{"formula": "barium metavanadate(0 0 1) slab", "sg": "C222", "xc": "r2SCAN", "remark": "may be polar", "E_surf [J m⁻²]": 1.68}
{"formula": "Y4Ir3", "sg": "I-43d", "case": "(321) surface", "xc": "r2SCAN", "remark": "perhaps lowered by a distortion", "E_surf [J m⁻²]": 1.30}
{"formula": "SmNb3O9", "sg": "Pna21", "case": "(010) surface", "xc": "r2SCAN", "E_surf [J m⁻²]": 0.96}
{"formula": "MgZrRh₂(112̄1) slab", "sg": "P6₃/mmc", "xc": "r2SCAN", "E_surf [J m⁻²]": 1.71}
{"formula": "Li11Ti24N36", "sg": "Pmmm", "case": "(102) surface", "xc": "r2SCAN", "E_surf [J m⁻²]": 1.23}
{"formula": "Na₂MgO₂(1 0 0) slab", "sg": "Immm", "xc": "r2SCAN", "E_surf [J m⁻²]": 0.56}
{"formula": "LiCuZnSiS₄(1 1 2) slab", "sg": "I4̄", "xc": "r2SCAN", "E_surf [J m⁻²]": 0.59}
{"formula": "Sc₂₃MoTeSe₂₃S₂₄(0 1 1) slab", "sg": "P1", "xc": "r2SCAN", "E_surf [J m⁻²]": 0.23}
{"formula": "KZnP(0001) slab", "sg": "P6₃/mmc", "xc": "r2SCAN", "remark": "may be polar", "E_surf [J m⁻²]": 0.93}
{"formula": "Lu₅Se₆S₂(1 0 0) slab", "sg": "P4₃32", "xc": "r²SCAN+rVV10", "E_surf [J m⁻²]": 0.50}
{"formula": "Li₆Nb₂O₇(1 0 4) slab", "sg": "P1̄", "xc": "r2SCAN", "E_surf [J m⁻²]": 0.89}
{"formula": "tungsten monoboride(2 1 1) slab", "sg": "Pnma", "xc": "r2SCAN", "E_surf [J m⁻²]": 2.61}
{"formula": "Lu₅Ir₄Ge₁₀(1 0 0) slab", "sg": "P4/mbm", "xc": "r2SCAN", "E_surf [J m⁻²]": 1.44}
{"formula": "CuInTa₂S₄(0001) slab", "sg": "P3m1", "case": "another cut", "xc": "r²SCAN+rVV10", "remark": "perhaps lowered by a distortion", "E_surf [J m⁻²]": 0.49}
{"formula": "ScHf₂N(0001) slab", "sg": "R3m", "xc": "r2SCAN", "E_surf [J m⁻²]": 1.80}
{"formula": "NaPd₃Ge₂(0 1 1) slab", "sg": "Imma", "xc": "r2SCAN", "E_surf [J m⁻²]": 1.05}